Simulation summary

Compound	Symmetry	Case	Method	Frequency at which the normalised accumulated lattice thermal conductivity for 100 nm crystallites reaches 50% [1/cm]	Frequency at which the normalised accumulated lattice thermal conductivity for 100 nm crystallites reaches 90% [1/cm]
Na6MnSe4	P63mc	at T = 300 K	r²SCAN+rVV10	34	96
LiUN2	I41/amd	at 600 K	r²SCAN	73	401
FeInF6	R-3	at T = 600 K	r²SCAN+U	62	285
hauerite (MnS2)	Pa-3	at 600 K	r²SCAN	75	169
MgSi23	Pm-3n	at T = 600 K	r²SCAN	126	265
gamma-PdCl2	P21/c	at T = 300 K	r²SCAN+rVV10	65	156
MnSc2HfS6	R3	at T = 600 K	r²SCAN	51	197
CuMg2GaS4	I-42m	at T = 300 K	r²SCAN	58	151
CuCoPtS4	Imma	at 600 K	r²SCAN	72	171
1:2 ordered perovskite Ba3NiNb2O9	-	at T = 300 K	r²SCAN+U	89	314
CoFeS2	Aem2	at 300 K	r²SCAN+rVV10	65	128
Ca5Sb3F	I4/mcm	at 600 K	r²SCAN+rVV10	48	166